Computed values

NiAl(110) with 1.1 F per nm² on the terrace, etch step *NiF + *F → NiF2(g) (the Ni is an adatom, and takes F from the terrace), periodic surface cell, 0.92 nm² in area by rev-vdW-DF2//r²SCAN+rVV10 (remark: not checked against measurements; its electronic state is in doubt) → reaction energy with the adsorbed products as the final state 0.17 eV, energy change to the adsorbed product in its lowest-energy binding mode found -0.08 eV